Computed values

compound	system	functional	remark	principal ¹⁸⁹Os hyperfine value (smallest in size) [MHz]	principal ¹⁸⁹Os hyperfine value (middle in size) [MHz]	principal ¹⁸⁹Os hyperfine value (largest in size) [MHz]
beta-Si3N4	Os_Si, charge -1, spin 1/2, about Cs symmetry, nucleus: Os with 5 N at 1.89 to 2.46 Å, part of the defect and with the most spin	hybrid DFT (HSE06)	transition-metal guests' couplings missed their lab check; much of the isotropic part may be the PAW potential's error; the PAW potential made test molecules' isotropic parts too large; the orbital term is left out, and may be large; the isotropic part lacks core polarization; in a test radical the isotropic part was over 25% off the all-electron value	18.1	-153	-296